Computed values

When gaseous CF3OCH3 (name: methyl trifluoromethyl ether) is calculated with binary-encounter-Bethe (BEB) theory on G0W0 levels//ωB97X-D3(BJ) (remark: not checked against measurements), the electron-impact TICS at 200 eV is 8.21 Å², the electron-impact TICS at 500 eV is 5.34 Å² and the electron-impact TICS at 1000 eV is 3.38 Å².
We ran binary-encounter-Bethe (BEB) theory on G0W0 levels//ωB97X-D3(BJ) on gaseous SnF4(NHMe2) (name: (dimethylamine)tetrafluorotin) (remark: not checked against measurements) and found that its electron-impact TICS at 200 eV is 13.4 Å², its electron-impact TICS at 500 eV is 8.44 Å² and its electron-impact TICS at 1000 eV is 5.27 Å².